{"formula": "CeLi2CsBr6", "sg": "R-3", "xc": "r2SCAN+U", "band centre from the valence band top (filled shells, Br 4p) [eV]": -2.37}
{"formula": "GaMg2PN4", "sg": "Pmn2_1", "xc": "GW (G₀W₀@r2SCAN)", "theoretical least direct gap [eV]": 4.62, "quasiparticle weight at valence top": 0.79, "quasiparticle weight at conduction bottom": 0.83, "theoretical band gap with spin-orbit coupling [eV]": 4.62, "theoretical least direct gap with spin-orbit coupling [eV]": 4.62}
{"formula": "SrCu2As2", "sg": "I4/mmm", "xc": "r2SCAN", "states at the Fermi level per eV per atom of its element (Sr 4d)": 0.20, "states at the Fermi level per eV per atom of its element (Cu 3d)": 0.14, "states at the Fermi level per eV per atom of its element (As 4s)": 0.039, "states at the Fermi level per eV per atom of its element (As 4p)": 0.48}
{"formula": "BaYPdTe3", "sg": "Cmcm", "xc": "r2SCAN+rVV10", "absorption of a small sphere in water (400 to 700 nm) [μm²/μm³]": 7.9, "absorption of a small sphere in water (700 to 1350 nm) [μm²/μm³]": 7.4}
{"formula": "PtSr2", "sg": "P-62m", "xc": "r2SCAN", "interband ε2 (3 eV)": 6.7, "interband ε2 (5 eV)": 5.1}
{"formula": "Cs4Au2BiSb", "sg": "Amm2", "xc": "HSE06", "theoretical least direct gap [eV]": 1.74, "theoretical band gap with spin-orbit coupling [eV]": 1.56, "theoretical least direct gap with spin-orbit coupling [eV]": 1.69}
{"formula": "Zn2HfGe", "sg": "P4/mmm", "xc": "r2SCAN", "mean interband ε2 from 800 to 2500 nm": 14}
{"formula": "AgPm3O6", "sg": "P-1", "xc": "r2SCAN", "electrons per atom (filled shells, Ag 4d)": 9.1, "band centre from the valence band top (filled shells, Ag 4d) [eV]": -4.08, "electrons per atom (filled shells, Pm 5d)": 1.2, "band centre from the valence band top (filled shells, Pm 5d) [eV]": -2.05, "electrons per atom (filled shells, O 2p)": 4.9, "band centre from the valence band top (filled shells, O 2p) [eV]": -1.51}